Simulation summary

Compound; Space group; Case; Method; Remark; E_surf [J/m^2]; measured
hexagonal Y2O3(0001); No. 164; 11.8 Å film; PBE; -; 0.71; Y2O3 (cubic, Ia-3): mean surface energy = 1.66 J/m² (surface enthalpy)
hexagonal MoRu(11-20); No. 187; 8.3 Å film; PET-OMAD-S (machine-learned potential); -; 2.89; -
CoNiGeSi; Pmm2; (110) surface, 8.9 Å film; WC; doubtful: it includes the strain energy of another functional's geometry; 1.23; -
rhombohedral ordered SnSe0.5Te0.5(11-20); No. 166; 8.6 Å film; PET-OMAD-S (machine-learned potential); -; 0.30; -
wurtzite GaP(10-10); No. 186; 6.7 Å film; revPBE; -; 0.53; GaP (zinc-blende, F-43m): surface energy = 1.9 J/m² ((110) face)
zinc-blende InSb; F-43m; (110) surface, 13.8 Å film; LAK; doubtful: it includes the strain energy of another functional's geometry; 0.43; -
trigonal Hf2TiC3(10-10); No. 164; 8.3 Å film; LDA; doubtful: it includes the strain energy of another functional's geometry; 4.24; -
CrAlB3; Cm; (010) surface, 8.8 Å film; PBE; doubtful: it includes the strain energy of another functional's geometry; 2.41; -
TiO2(B); No. 12; (100)-oriented surface, 5.9 Å film; LDA; doubtful: it includes the strain energy of another functional's geometry; 0.66; TiO2 (rutile, P42/mnm): mean surface energy = 2.2 J/m² (anhydrous surface)
BiS2; C2/m; (001) surface, 22.0 Å film; TPSS; doubtful: it includes the strain energy of another functional's geometry; 0.14; -
rhombohedral AuInSn(11-20); No. 166; 4.7 Å film; PBE; doubtful: it includes the strain energy of another functional's geometry; 0.50; -
Sb4Se3Te3; C2/m; (010) surface, 6.2 Å film; rSCAN; doubtful: it includes the strain energy of another functional's geometry; 0.42; -